Calculated properties

r2SCAN predicts that Pt3La2Si5 in No. 72 has a worst-axis ρ_0λ of 57.4 ×10⁻¹⁶ Ω m². r2SCAN gives AgS in No. 194 a worst-axis ρ_0λ of 213 ×10⁻¹⁶ Ω m². r2SCAN gives VHfCAs in No. 186 a worst-axis ρ_0λ of 41.2 ×10⁻¹⁶ Ω m². r2SCAN predicts that NiCr5V6 in No. 71 has a worst-axis ρ_0λ of 13.3 ×10⁻¹⁶ Ω m² and a transport spin polarization of -6 %. r2SCAN gives Ga7AuCa2 in No. 99 a worst-axis ρ_0λ of 105 ×10⁻¹⁶ Ω m². r2SCAN predicts that K2Pd3As in R-3m has a worst-axis ρ_0λ of 25.8 ×10⁻¹⁶ Ω m². r2SCAN gives CoNiPd2 in P4/mmm a worst-axis ρ_0λ of 7.27 ×10⁻¹⁶ Ω m² and a transport spin polarization of 34 %. r2SCAN predicts that BaAu12 in I4/mmm has a worst-axis ρ_0λ of 20.5 ×10⁻¹⁶ Ω m². r2SCAN gives Zr2As in No. 139 a worst-axis ρ_0λ of 25.3 ×10⁻¹⁶ Ω m². r2SCAN predicts that Ga2Au5Sb2 in No. 2 has a worst-axis ρ_0λ of 17.2 ×10⁻¹⁶ Ω m². r2SCAN gives ε-TiH2 in I4/mmm a worst-axis ρ_0λ of 16.2 ×10⁻¹⁶ Ω m². r2SCAN predicts that Pt5TaTi4 in No. 123 has a worst-axis ρ_0λ of 12.0 ×10⁻¹⁶ Ω m². r2SCAN gives RhTi4N2 in No. 63 a worst-axis ρ_0λ of 38.3 ×10⁻¹⁶ Ω m². r2SCAN gives TaZnSr2O6 in No. 14 a worst-axis ρ_0λ of 36.7 ×10⁻¹⁶ Ω m² and a transport spin polarization of -99 %. r2SCAN predicts that VPd6Te in P4/mmm has a worst-axis ρ_0λ of 21.0 ×10⁻¹⁶ Ω m². r2SCAN gives Ni3MgCaB in No. 191 a worst-axis ρ_0λ of 21.2 ×10⁻¹⁶ Ω m².